hexagonal Ce$_3$FeC$_3$ (P6$_3$/m) was studied in DFT (r2SCAN), where its mean atomic volume equals 17.7 Å³ per atom.
rhombohedral Zn$_3$ScGaO$_6$ (R3m) was studied in hybrid DFT (HSE06), where its mean atomic volume equals 11.5 Å³ per atom.
Within r2SCAN+rVV10, triclinic Nb$_2$MoO$_8$ (P1) is found to have a mean atomic volume of 14.0 Å³ per atom.
orthorhombic TiNbSi (Fmmm) was studied in DFT (r2SCAN), where its mean atomic volume equals 15.9 Å³ per atom.
triclinic Y$_{16}$Bi$_{15}$RuO$_{48}$ (P1) was studied in DFT (r2SCAN), where its mean atomic volume equals 15.8 Å³ per atom.
Within B3LYP, Y8ZrV7O32 (I-4) is found to have a mean atomic volume of 12.3 Å³ per atom.
Within DFT (r2SCAN), orthorhombic CeRhSi$_2$ (Cmcm) is found to have a mean atomic volume of 18.5 Å³ per atom.
3R-AgCoO$_2$ (no spin) was studied in DFT (r2SCAN), where its mean atomic volume equals 10.9 Å³ per atom.